Relaxed structures from a DFT study of an adatom of Nb on free-standing monolayer 2H-WSe2

They can include metastable forms and reference structures, such as a clean host or a free molecule. Learned potentials proposed many of the starting structures, and made any amorphous part.

A slab (NbSe72W36, charge +2, net moment 3 μB), relaxed in r2SCAN+rVV10:
109
Lattice="19.7951 0 0 -9.8975 17.143 0 0 0 19" pbc="T T F"
Se 0.001 1.902 7.037
Se 3.306 1.908 6.994
Se 6.599 1.908 6.983
Se 9.898 1.907 6.973
Se 13.197 1.908 6.983
Se 16.49 1.908 6.994
Se -1.654 4.75 7
Se 1.655 4.75 7
Se 4.952 4.76 6.983
Se 8.25 4.762 6.971
Se 11.547 4.762 6.971
Se 14.844 4.76 6.983
Se -3.3 7.616 6.977
Se 0.001 7.608 6.984
Se 3.301 7.616 6.977
Se 6.601 7.618 6.973
Se 9.898 7.618 6.971
Se 13.196 7.618 6.973
Se -4.951 10.476 6.977
Se -1.651 10.475 6.975
Se 1.652 10.475 6.975
Se 4.953 10.476 6.977
Se 8.252 10.474 6.983
Se 11.545 10.474 6.983
Se -6.61 13.335 7
Se -3.308 13.339 6.984
Se 0.001 13.335 6.976
Se 3.309 13.339 6.984
Se 6.611 13.334 7
Se 9.898 13.326 6.994
Se -8.25 16.192 7.037
Se -4.955 16.2 7
Se -1.651 16.193 6.977
Se 1.652 16.193 6.977
Se 4.956 16.2 7
Se 8.251 16.192 7.037
W 9.898 0.003 8.642
W 8.253 2.862 8.643
W 11.543 2.862 8.643
W 6.605 5.715 8.643
W 9.898 5.714 8.638
W 13.191 5.715 8.643
W -1.651 8.57 8.644
W 1.652 8.57 8.644
W 4.952 8.569 8.642
W 8.251 8.565 8.643
W 11.546 8.565 8.643
W 14.844 8.569 8.642
W -3.301 11.427 8.644
W 0.001 11.428 8.64
W 3.302 11.427 8.644
W -1.649 14.288 8.644
W 1.65 14.288 8.644
W 0.001 0 8.684
W 3.316 0.032 8.682
W 6.608 0.005 8.653
W 13.189 0.005 8.653
W 16.48 0.032 8.682
W 1.686 2.854 8.682
W 4.958 2.862 8.662
W 14.838 2.862 8.662
W 18.11 2.854 8.682
W 0.001 5.707 8.662
W 3.309 5.719 8.653
W 16.487 5.718 8.653
W 6.6 11.418 8.653
W 9.898 11.418 8.662
W 13.197 11.418 8.653
W -4.954 14.289 8.662
W 4.956 14.289 8.662
W 8.268 14.255 8.682
W 11.528 14.255 8.682
Se 6.619 1.91 10.319
Se 9.898 1.907 10.309
Se 13.178 1.91 10.319
Se 0 1.965 10.35
Se -1.666 4.786 10.328
Se 1.667 4.786 10.328
Se 4.964 4.776 10.319
Se 8.254 4.765 10.309
Se 11.542 4.765 10.309
Se 14.832 4.776 10.319
Se -3.303 7.627 10.313
Se 0.001 7.626 10.314
Se 3.304 7.627 10.313
Se 6.601 7.617 10.309
Se 9.898 7.612 10.309
Se 13.195 7.617 10.309
Se -4.943 10.468 10.313
Se -1.648 10.477 10.308
Se 1.649 10.477 10.308
Se 4.944 10.468 10.313
Se 8.244 10.456 10.319
Se 11.552 10.456 10.319
Se -6.585 13.307 10.328
Se -3.293 13.33 10.314
Se 0.001 13.332 10.308
Se 3.294 13.33 10.314
Se 6.586 13.307 10.328
Se -8.195 16.16 10.348
Se -4.919 16.193 10.328
Se -1.639 16.19 10.313
Se 1.64 16.19 10.313
Se 4.92 16.193 10.328
Se 8.197 16.161 10.348
Se 3.335 1.925 10.354
Se 16.461 1.924 10.354
Se 9.898 13.293 10.354
Nb 0 -0.001 12.029

A slab (NbSe72W36, charge +2, net moment 1 μB), relaxed in r2SCAN+rVV10:
109
Lattice="19.7951 0 0 -9.8975 17.143 0 0 0 19" pbc="T T F"
Se 6.596 1.909 7.05
Se 9.896 1.907 7.036
Se 13.197 1.908 7.046
Se 8.248 4.763 7.037
Se 11.545 4.763 7.034
Se 14.844 4.76 7.046
Se -3.3 7.617 7.039
Se 0.002 7.609 7.049
Se 3.302 7.615 7.045
Se 6.601 7.618 7.041
Se 9.897 7.619 7.037
Se 13.194 7.618 7.036
Se -4.951 10.475 7.039
Se -1.649 10.474 7.038
Se 1.653 10.474 7.04
Se 4.953 10.475 7.045
Se -3.306 13.337 7.046
Se 0.002 13.334 7.038
Se 3.309 13.336 7.049
Se -1.65 16.193 7.039
Se 1.651 16.192 7.039
Se 0.002 1.897 7.115
Se 3.303 1.907 7.066
Se 16.49 1.908 7.054
Se -1.651 4.755 7.063
Se 1.655 4.753 7.068
Se 4.951 4.759 7.052
Se 8.252 10.476 7.053
Se 11.542 10.476 7.05
Se -6.607 13.333 7.063
Se 6.609 13.333 7.068
Se 9.898 13.33 7.068
Se -8.25 16.192 7.112
Se -4.953 16.198 7.063
Se 4.953 16.195 7.062
Se 8.256 16.193 7.115
W 3.321 0.021 8.75
W 6.61 0.005 8.716
W 9.898 0.003 8.704
W 13.186 0.005 8.714
W 16.473 0.035 8.744
W 4.956 2.861 8.731
W 8.252 2.862 8.707
W 11.543 2.862 8.705
W 14.84 2.861 8.724
W 18.104 2.859 8.745
W 0.002 5.71 8.728
W 3.309 5.719 8.721
W 6.605 5.715 8.71
W 9.898 5.714 8.703
W 13.19 5.715 8.705
W 16.486 5.72 8.714
W -1.651 8.57 8.707
W 1.653 8.57 8.71
W 4.953 8.569 8.71
W 8.25 8.566 8.711
W 11.546 8.565 8.708
W 14.844 8.569 8.704
W -3.3 11.426 8.706
W 0.001 11.428 8.704
W 3.302 11.426 8.71
W 6.599 11.418 8.722
W 9.899 11.42 8.731
W 13.198 11.416 8.717
W -4.95 14.286 8.724
W -1.648 14.287 8.706
W 1.65 14.288 8.707
W 4.954 14.287 8.727
W 1.686 2.861 8.754
W 8.262 14.252 8.754
W 11.54 14.257 8.751
W -9.891 17.139 8.78
Se 3.332 1.919 10.423
Se 6.619 1.909 10.384
Se 9.899 1.907 10.372
Se 13.177 1.91 10.38
Se 16.462 1.924 10.418
Se -0.009 1.971 10.408
Se -1.668 4.791 10.392
Se 1.665 4.792 10.399
Se 4.964 4.775 10.387
Se 8.255 4.764 10.375
Se 11.543 4.764 10.372
Se 14.831 4.775 10.38
Se -3.304 7.628 10.376
Se -0.001 7.628 10.379
Se 3.304 7.628 10.381
Se 6.602 7.617 10.377
Se 9.899 7.612 10.375
Se 13.196 7.617 10.373
Se -4.941 10.466 10.376
Se -1.648 10.477 10.371
Se 1.648 10.477 10.374
Se 4.943 10.467 10.381
Se 8.244 10.456 10.387
Se 11.554 10.456 10.385
Se -6.575 13.301 10.395
Se -3.289 13.328 10.376
Se 0.001 13.332 10.371
Se 3.291 13.329 10.379
Se 6.58 13.305 10.4
Se 9.901 13.298 10.423
Se -8.155 16.138 10.432
Se -4.909 16.187 10.395
Se -1.637 16.189 10.375
Se 1.639 16.19 10.376
Se 4.914 16.192 10.392
Se 8.185 16.166 10.405
Nb 19.774 0.011 11.966

A slab (NbSe72W36, charge +2, net moment 3 μB), relaxed in r2SCAN+rVV10:
109
Lattice="19.7951 0 0 -9.8975 17.143 0 0 0 19" pbc="T T F"
Se 3.302 1.914 6.947
Se 6.6 1.908 6.933
Se 9.898 1.908 6.933
Se 13.195 1.914 6.947
Se -1.649 4.766 6.943
Se 1.66 4.758 6.947
Se 4.951 4.763 6.936
Se 8.249 4.764 6.93
Se 11.546 4.762 6.936
Se 14.837 4.758 6.947
Se -3.302 7.613 6.937
Se 0.004 7.613 6.938
Se 3.303 7.617 6.933
Se 6.601 7.617 6.93
Se 9.896 7.617 6.93
Se 13.194 7.617 6.933
Se -4.951 10.474 6.93
Se -1.649 10.473 6.928
Se 1.653 10.474 6.93
Se 4.952 10.473 6.933
Se 8.249 10.473 6.936
Se 11.545 10.473 6.933
Se -6.604 13.333 6.937
Se -3.301 13.334 6.928
Se 0.003 13.334 6.928
Se 3.306 13.333 6.938
Se 6.606 13.326 6.947
Se 9.891 13.326 6.947
Se -8.243 16.188 6.943
Se -4.951 16.196 6.937
Se -1.649 16.193 6.93
Se 1.653 16.196 6.937
Se 4.945 16.188 6.943
Se 0.014 1.912 6.965
Se 16.483 1.912 6.965
Se 8.248 16.175 6.965
W 3.3 0.005 8.613
W 6.601 0.003 8.599
W 9.896 0.003 8.599
W 13.197 0.005 8.613
W -1.649 2.876 8.61
W 1.678 2.873 8.629
W 4.959 2.861 8.609
W 8.249 2.861 8.599
W 11.538 2.861 8.608
W 14.819 2.873 8.629
W 0.006 5.711 8.613
W 3.308 5.72 8.609
W 6.602 5.715 8.6
W 9.895 5.715 8.6
W 13.189 5.72 8.608
W 16.491 5.711 8.613
W -1.649 8.57 8.599
W 1.655 8.571 8.599
W 4.953 8.569 8.599
W 8.249 8.567 8.6
W 11.544 8.569 8.599
W 14.842 8.571 8.599
W -3.299 11.428 8.594
W 0.001 11.427 8.594
W 3.302 11.424 8.599
W 6.598 11.418 8.608
W 9.899 11.418 8.608
W 13.195 11.424 8.599
W -4.949 14.286 8.599
W -1.649 14.286 8.594
W 1.651 14.286 8.599
W 4.954 14.282 8.613
W 8.249 14.253 8.629
W 11.543 14.282 8.613
W -9.879 17.133 8.61
W 6.581 17.133 8.61
Se 0 1.904 10.276
Se 3.33 1.907 10.283
Se 6.61 1.904 10.269
Se 9.888 1.904 10.269
Se 13.167 1.907 10.283
Se 16.497 1.904 10.276
Se -1.649 4.783 10.282
Se 1.668 4.786 10.283
Se 4.961 4.768 10.273
Se 8.249 4.764 10.267
Se 11.536 4.768 10.273
Se 14.829 4.786 10.283
Se -3.302 7.628 10.268
Se 0.004 7.628 10.268
Se 3.305 7.628 10.269
Se 6.601 7.617 10.267
Se 9.896 7.617 10.267
Se 13.192 7.627 10.269
Se -4.946 10.477 10.263
Se -1.649 10.478 10.261
Se 1.648 10.477 10.263
Se 4.944 10.466 10.269
Se 8.249 10.462 10.273
Se 11.553 10.466 10.269
Se -6.591 13.325 10.268
Se -3.296 13.331 10.261
Se -0.002 13.331 10.261
Se 3.293 13.326 10.268
Se 6.586 13.305 10.283
Se 9.911 13.305 10.283
Se -8.229 16.179 10.282
Se -4.938 16.188 10.268
Se -1.649 16.188 10.263
Se 1.641 16.188 10.268
Se 4.931 16.179 10.282
Se 8.248 16.191 10.274
Nb 18.147 0.949 12.072

A slab (NbSe72W36, net moment 5 μB), relaxed in r2SCAN+rVV10:
109
Lattice="19.7951 0 0 -9.8975 17.143 0 0 0 19" pbc="T T F"
Se 6.593 1.906 7.03
Se 9.897 1.905 7.02
Se 13.201 1.906 7.03
Se -1.647 4.751 7.045
Se 1.649 4.751 7.044
Se 4.948 4.758 7.031
Se 8.248 4.762 7.02
Se 11.548 4.761 7.02
Se 14.849 4.757 7.031
Se -3.297 7.617 7.022
Se 0.002 7.612 7.029
Se 3.3 7.618 7.022
Se 6.6 7.619 7.02
Se 9.899 7.619 7.02
Se 13.198 7.618 7.02
Se -4.948 10.477 7.022
Se -1.649 10.476 7.02
Se 1.652 10.476 7.02
Se 4.952 10.478 7.022
Se 8.253 10.479 7.031
Se 11.545 10.479 7.031
Se -6.607 13.339 7.044
Se -3.305 13.337 7.028
Se 0 13.334 7.02
Se 3.306 13.337 7.028
Se 6.608 13.34 7.044
Se -4.96 16.195 7.044
Se -1.652 16.191 7.022
Se 1.651 16.191 7.021
Se 4.958 16.195 7.043
Se 0 1.869 7.129
Se 3.297 1.904 7.05
Se 16.498 1.904 7.05
Se 9.898 13.335 7.051
Se -8.279 16.208 7.129
Se 8.278 16.208 7.129
W 3.323 0.019 8.73
W 6.606 0 8.695
W 9.897 0 8.685
W 13.188 0 8.695
W 16.471 0.019 8.73
W 1.678 2.869 8.73
W 4.953 2.86 8.706
W 8.251 2.858 8.688
W 11.544 2.858 8.687
W 14.842 2.86 8.706
W 18.117 2.868 8.73
W -3.302 5.721 8.696
W 0.001 5.715 8.707
W 3.304 5.721 8.696
W 6.602 5.716 8.688
W 9.898 5.714 8.685
W 13.195 5.716 8.688
W -4.947 8.571 8.686
W -1.649 8.573 8.688
W 1.652 8.573 8.688
W 4.951 8.572 8.686
W 8.25 8.568 8.688
W 11.549 8.568 8.688
W -6.593 11.421 8.695
W -3.297 11.427 8.687
W 0.001 11.429 8.684
W 3.3 11.427 8.687
W 6.596 11.422 8.695
W 9.899 11.424 8.706
W -4.948 14.285 8.706
W -1.648 14.285 8.687
W 1.648 14.286 8.687
W 4.948 14.285 8.706
W 8.253 14.255 8.73
W 11.544 14.255 8.73
W 0 0 8.837
Se 3.322 1.918 10.399
Se 6.611 1.907 10.36
Se 9.897 1.904 10.352
Se 13.183 1.907 10.36
Se 16.472 1.918 10.399
Se -1.663 4.793 10.376
Se 1.665 4.793 10.377
Se 4.958 4.772 10.361
Se 8.252 4.763 10.351
Se 11.545 4.763 10.351
Se 14.838 4.772 10.361
Se -3.3 7.628 10.355
Se 0.002 7.63 10.358
Se 3.303 7.628 10.355
Se 6.6 7.619 10.352
Se 9.899 7.615 10.352
Se 13.198 7.619 10.352
Se -4.941 10.469 10.355
Se -1.646 10.477 10.352
Se 1.649 10.478 10.352
Se 4.944 10.47 10.355
Se 8.245 10.463 10.361
Se 11.553 10.463 10.361
Se -6.578 13.305 10.376
Se -3.289 13.328 10.357
Se 0.001 13.331 10.351
Se 3.291 13.328 10.357
Se 6.579 13.306 10.376
Se 9.898 13.306 10.399
Se -4.916 16.187 10.376
Se -1.641 16.188 10.354
Se 1.64 16.188 10.355
Se 4.914 16.187 10.376
Se 0 2.04 10.467
Se -8.132 16.123 10.466
Se 8.129 16.123 10.466
Nb -0.001 -0.001 11.98

A slab (NbSe72W36, net moment 1 μB), relaxed in r2SCAN+rVV10:
109
Lattice="19.7951 0 0 -9.8975 17.143 0 0 0 19" pbc="T T F"
Se -0.002 2.062 7.446
Se 6.606 1.935 7.547
Se 9.898 1.937 7.53
Se 13.191 1.935 7.548
Se 0 13.292 7.545
Se -1.632 16.169 7.511
Se 1.634 16.17 7.511
Se 3.328 1.849 7.628
Se 16.469 1.85 7.625
Se -1.671 4.744 7.612
Se 1.671 4.744 7.611
Se 4.958 4.776 7.599
Se 8.255 4.814 7.581
Se 11.541 4.814 7.58
Se 14.838 4.776 7.6
Se -3.312 7.609 7.611
Se 0 7.586 7.599
Se 3.311 7.609 7.61
Se 6.623 7.663 7.634
Se 13.173 7.663 7.635
Se -1.657 10.442 7.588
Se 1.657 10.442 7.587
Se -4.972 10.477 7.643
Se 4.971 10.476 7.642
Se -3.306 13.304 7.585
Se 3.305 13.303 7.585
Se -4.921 16.173 7.633
Se 4.924 16.172 7.631
Se 9.898 7.687 7.651
Se 8.295 10.559 7.724
Se 11.5 10.558 7.723
Se -6.618 13.34 7.717
Se 6.616 13.338 7.712
Se -8.108 16.119 7.652
Se 8.121 16.119 7.662
Se 9.898 13.492 7.938
W 0.013 0.056 8.945
W 6.684 0.018 9.199
W 9.899 0.003 9.173
W 13.115 0.017 9.199
W 1.665 2.806 9.246
W 18.129 2.806 9.246
W 8.259 2.88 9.212
W 11.538 2.88 9.212
W 0 11.403 9.237
W -1.629 14.273 9.209
W 1.629 14.273 9.208
W 4.976 2.862 9.253
W 14.822 2.862 9.253
W 0.001 5.683 9.265
W 3.31 5.706 9.274
W 6.609 5.731 9.267
W 9.898 5.741 9.267
W 13.187 5.73 9.268
W 16.486 5.706 9.275
W -1.647 8.546 9.265
W 1.646 8.546 9.265
W -4.942 8.563 9.294
W 4.942 8.562 9.293
W 8.25 8.606 9.336
W 11.545 8.607 9.336
W -3.277 11.412 9.27
W 3.277 11.411 9.269
W -4.885 14.258 9.309
W 4.886 14.256 9.308
W -6.58 11.421 9.355
W 6.578 11.422 9.356
W 9.899 11.489 9.445
W -6.516 17.112 9.368
W 6.516 17.116 9.364
W -8.066 14.375 9.541
W 8.057 14.36 9.54
Se 0.001 1.731 10.862
Se 3.342 1.928 10.944
Se 6.645 1.912 10.888
Se 9.898 1.903 10.859
Se 13.152 1.911 10.887
Se 16.454 1.926 10.944
Se -1.651 4.714 10.918
Se 1.651 4.713 10.918
Se 4.967 4.759 10.929
Se 8.257 4.757 10.914
Se 11.539 4.757 10.914
Se 14.828 4.758 10.929
Se -3.284 7.598 10.946
Se 0 7.586 10.93
Se 3.284 7.598 10.945
Se -1.626 10.454 10.923
Se 1.626 10.453 10.923
Se -3.211 13.315 10.932
Se 0 13.322 10.882
Se 3.211 13.315 10.93
Se -4.725 16.203 10.917
Se -1.592 16.189 10.862
Se 1.595 16.189 10.862
Se 4.73 16.203 10.917
Se 6.589 7.611 10.962
Se 9.898 7.615 10.976
Se 13.206 7.611 10.963
Se -4.893 10.448 10.97
Se 4.892 10.446 10.969
Se 8.225 10.483 11.046
Se 11.571 10.483 11.048
Se -6.432 13.257 11.065
Se 6.426 13.252 11.07
Nb 9.907 16.175 11.123
Se 9.894 13.456 11.175
Se 7.512 16.025 11.531
Se -7.497 16.028 11.554

A slab (NbSe72W36, net moment 3 μB), relaxed in r2SCAN+rVV10:
109
Lattice="19.7951 0 0 -9.8975 17.143 0 0 0 19" pbc="T T F"
Se 9.898 1.906 7.045
Se 8.248 4.762 7.045
Se 11.549 4.762 7.046
Se 3.299 7.617 7.048
Se 6.6 7.619 7.045
Se 9.899 7.62 7.047
Se 13.197 7.619 7.049
Se -1.65 10.475 7.048
Se 1.651 10.476 7.046
Se 4.952 10.478 7.048
Se 0.001 13.334 7.046
Se -1.651 16.191 7.048
Se 1.653 16.192 7.047
Se 3.294 1.902 7.078
Se 6.593 1.907 7.056
Se 13.203 1.908 7.059
Se 16.495 1.905 7.078
Se -1.648 4.744 7.079
Se 1.648 4.749 7.073
Se 4.948 4.756 7.056
Se 14.849 4.758 7.06
Se -3.298 7.616 7.05
Se 0 7.609 7.056
Se -4.95 10.478 7.051
Se 8.254 10.48 7.06
Se 11.545 10.48 7.061
Se -6.613 13.343 7.079
Se -3.308 13.337 7.056
Se 3.309 13.339 7.056
Se 6.613 13.343 7.076
Se 9.897 13.333 7.08
Se -4.96 16.195 7.073
Se 4.964 16.197 7.074
Se -0.001 1.863 7.167
Se -8.283 16.21 7.167
Se 8.285 16.211 7.174
W 6.608 0.002 8.721
W 9.898 0.001 8.71
W 13.189 0.001 8.722
W 4.951 2.858 8.733
W 8.251 2.859 8.712
W 11.543 2.86 8.714
W 14.843 2.861 8.737
W -3.303 5.722 8.725
W 0.002 5.714 8.736
W 3.305 5.721 8.722
W 6.602 5.716 8.713
W 9.898 5.714 8.71
W 13.194 5.716 8.716
W -4.948 8.571 8.714
W -1.65 8.572 8.715
W 1.65 8.573 8.714
W 4.95 8.571 8.711
W 8.249 8.566 8.714
W 11.547 8.568 8.716
W -6.593 11.421 8.726
W -3.298 11.427 8.715
W 0.001 11.429 8.71
W 3.299 11.427 8.713
W 6.595 11.421 8.723
W 9.9 11.424 8.738
W -4.947 14.287 8.736
W -1.648 14.285 8.713
W 1.649 14.286 8.713
W 4.951 14.287 8.737
W 3.325 0.021 8.762
W 16.467 0.035 8.763
W 1.681 2.868 8.763
W 18.11 2.856 8.762
W 8.263 14.244 8.766
W 11.531 14.255 8.764
W 0.008 0.003 8.885
Se 3.324 1.918 10.433
Se 6.613 1.908 10.386
Se 9.897 1.905 10.377
Se 13.181 1.908 10.388
Se 16.467 1.923 10.44
Se -1.664 4.789 10.404
Se 1.668 4.796 10.405
Se 4.96 4.772 10.386
Se 8.251 4.763 10.376
Se 11.543 4.764 10.378
Se 14.836 4.775 10.39
Se -3.301 7.629 10.384
Se 0.001 7.63 10.385
Se 3.303 7.628 10.38
Se 6.598 7.618 10.378
Se 9.898 7.614 10.379
Se 13.197 7.619 10.38
Se -4.94 10.469 10.385
Se -1.646 10.478 10.378
Se 1.649 10.477 10.377
Se 4.942 10.468 10.381
Se 8.243 10.46 10.389
Se 11.554 10.461 10.391
Se -6.58 13.306 10.405
Se -3.288 13.328 10.385
Se 0.001 13.332 10.377
Se 3.29 13.328 10.384
Se 6.578 13.301 10.406
Se 9.9 13.299 10.44
Se -4.909 16.189 10.404
Se -1.639 16.189 10.38
Se 1.64 16.189 10.38
Se 4.911 16.189 10.405
Se 0.012 2.049 10.513
Se -8.115 16.128 10.512
Se 8.106 16.109 10.521
Nb 9.896 17.139 11.955

A slab (NbSe72W36, charge +1, net moment 4 μB), relaxed in r2SCAN+rVV10:
109
Lattice="19.7951 0 0 -9.8975 17.143 0 0 0 19" pbc="T T F"
Se 3.3 1.907 7.023
Se 6.596 1.907 7.006
Se 9.9 1.906 6.996
Se 13.203 1.906 7.008
Se 16.499 1.903 7.032
Se -1.65 4.75 7.022
Se 1.65 4.753 7.018
Se 4.95 4.758 7.004
Se 8.25 4.761 6.993
Se 11.55 4.76 6.995
Se 14.848 4.755 7.009
Se -3.3 7.616 6.998
Se -0.001 7.611 7.003
Se 3.299 7.617 6.994
Se 6.6 7.618 6.991
Se 9.899 7.617 6.992
Se 13.197 7.616 6.996
Se -4.952 10.476 6.998
Se -1.653 10.477 6.995
Se 1.649 10.477 6.993
Se 4.95 10.477 6.994
Se 8.252 10.476 7.003
Se 11.544 10.476 7.005
Se -6.61 13.338 7.023
Se -3.31 13.34 7.006
Se -0.002 13.336 6.995
Se 3.306 13.339 7.002
Se 6.606 13.337 7.018
Se 9.896 13.33 7.021
Se -4.959 16.199 7.024
Se -1.652 16.193 6.998
Se 1.652 16.193 6.998
Se 4.96 16.198 7.022
Se 0.001 1.88 7.093
Se -8.271 16.203 7.097
Se 8.269 16.201 7.092
W 3.324 0.036 8.708
W 6.607 0.004 8.674
W 9.898 0.002 8.662
W 13.19 0.001 8.674
W 16.478 0.015 8.711
W 1.678 2.87 8.706
W 4.955 2.862 8.683
W 8.252 2.86 8.663
W 11.546 2.859 8.665
W 14.843 2.859 8.687
W 18.125 2.866 8.712
W -3.304 5.72 8.674
W 0 5.714 8.682
W 3.306 5.721 8.67
W 6.604 5.716 8.661
W 9.899 5.713 8.659
W 13.194 5.714 8.665
W -1.652 8.573 8.663
W 1.651 8.573 8.66
W 4.95 8.571 8.658
W 8.249 8.566 8.66
W 11.546 8.566 8.663
W 14.845 8.57 8.662
W -3.301 11.428 8.664
W -0.001 11.429 8.658
W 3.299 11.427 8.66
W 6.596 11.419 8.669
W 9.896 11.42 8.682
W 13.198 11.419 8.673
W 11.528 14.245 8.707
W -4.954 14.288 8.685
W -1.65 14.288 8.664
W 1.648 14.287 8.662
W 4.95 14.286 8.681
W 8.252 14.254 8.705
W 19.785 0.004 8.785
Se 6.615 1.91 10.338
Se 9.898 1.906 10.329
Se 13.182 1.907 10.341
Se 4.961 4.776 10.336
Se 8.252 4.765 10.327
Se 11.544 4.764 10.329
Se 14.837 4.774 10.341
Se -3.302 7.629 10.332
Se 0.001 7.631 10.332
Se 3.303 7.629 10.328
Se 6.599 7.619 10.325
Se 9.897 7.613 10.327
Se 13.196 7.618 10.329
Se -4.943 10.468 10.332
Se -1.648 10.478 10.326
Se 1.648 10.478 10.324
Se 4.942 10.468 10.328
Se 8.242 10.458 10.335
Se 11.55 10.458 10.338
Se -3.292 13.329 10.334
Se -0.001 13.331 10.326
Se 3.29 13.327 10.332
Se -1.639 16.19 10.333
Se 1.64 16.188 10.332
Se 3.326 1.93 10.377
Se 16.474 1.918 10.377
Se 0.011 2.032 10.429
Se -1.662 4.794 10.354
Se 1.666 4.797 10.352
Se -6.584 13.303 10.352
Se 6.578 13.301 10.351
Se 9.889 13.296 10.376
Se -8.173 16.146 10.373
Se 8.145 16.117 10.427
Se -4.915 16.192 10.353
Se 4.915 16.186 10.353
Nb -9.87 17.124 12.009

A slab (NbSe72W36, charge +1), relaxed in r2SCAN+rVV10:
109
Lattice="19.7951 0 0 -9.8975 17.143 0 0 0 19" pbc="T T F"
Se 6.605 1.936 7.517
Se 9.898 1.936 7.501
Se 13.191 1.936 7.517
Se 0 2.024 7.452
Se 8.254 4.81 7.55
Se 11.542 4.81 7.55
Se 0.001 13.295 7.52
Se -1.632 16.171 7.482
Se 1.634 16.171 7.482
Se 3.323 1.853 7.598
Se 16.473 1.853 7.599
Se -1.665 4.736 7.59
Se 1.666 4.736 7.59
Se 4.955 4.773 7.573
Se 14.841 4.773 7.574
Se -3.309 7.606 7.585
Se 0.001 7.583 7.578
Se 3.31 7.606 7.585
Se 6.619 7.657 7.601
Se 9.898 7.679 7.613
Se 13.177 7.657 7.601
Se -1.656 10.442 7.561
Se 1.657 10.442 7.561
Se -4.971 10.477 7.607
Se 4.972 10.477 7.607
Se -3.307 13.306 7.552
Se 3.308 13.306 7.552
Se -8.118 16.125 7.585
Se 8.119 16.125 7.586
Se -4.926 16.18 7.595
Se 4.927 16.18 7.595
Se 8.292 10.546 7.673
Se 11.504 10.546 7.673
Se -6.623 13.347 7.671
Se 6.624 13.347 7.671
Se 9.898 13.455 7.847
W 9.898 17.135 8.931
W 9.898 0.003 9.147
W 6.679 0.02 9.169
W 13.117 0.02 9.169
W 1.674 2.802 9.232
W 18.122 2.802 9.232
W 4.975 2.857 9.227
W 8.258 2.879 9.185
W 11.538 2.879 9.185
W 14.821 2.857 9.227
W 0.001 5.678 9.246
W 6.609 5.728 9.238
W 9.898 5.738 9.236
W 13.187 5.728 9.238
W -1.648 8.547 9.241
W 1.649 8.547 9.241
W -3.283 11.416 9.238
W 0.001 11.405 9.211
W 3.284 11.416 9.239
W -1.634 14.277 9.181
W 1.636 14.277 9.181
W 3.307 5.7 9.251
W 16.489 5.7 9.251
W -4.946 8.565 9.263
W 4.947 8.565 9.263
W 8.251 8.602 9.297
W 11.545 8.602 9.297
W -6.591 11.426 9.311
W 6.592 11.426 9.311
W -4.897 14.269 9.266
W 4.898 14.269 9.267
W -6.539 17.106 9.324
W 6.54 17.106 9.325
W 9.898 11.478 9.392
W -8.122 14.388 9.456
W 8.123 14.387 9.456
Se 0.001 1.72 10.834
Se 9.898 1.902 10.833
Se -1.597 16.19 10.836
Se 1.598 16.19 10.836
Se 3.345 1.918 10.917
Se 6.647 1.91 10.862
Se 13.149 1.91 10.863
Se 16.451 1.918 10.918
Se -1.651 4.713 10.902
Se 1.652 4.713 10.902
Se 4.969 4.756 10.903
Se 8.258 4.757 10.886
Se 11.538 4.757 10.886
Se 14.827 4.756 10.903
Se -3.289 7.6 10.918
Se 0.001 7.588 10.907
Se 3.29 7.6 10.918
Se 6.593 7.611 10.931
Se 9.898 7.614 10.941
Se 13.203 7.611 10.931
Se -4.905 10.458 10.934
Se -1.631 10.458 10.896
Se 1.632 10.458 10.896
Se 4.906 10.458 10.934
Se -3.227 13.321 10.898
Se 0 13.326 10.853
Se 3.228 13.321 10.898
Se -4.739 16.205 10.878
Se 4.74 16.206 10.878
Se 8.229 10.482 11.004
Se 11.567 10.482 11.004
Se -6.474 13.283 11.002
Se 6.475 13.283 11.002
Se 9.898 13.443 11.127
Nb 9.898 16.163 11.144
Se -7.515 16.053 11.547
Se 7.516 16.053 11.548
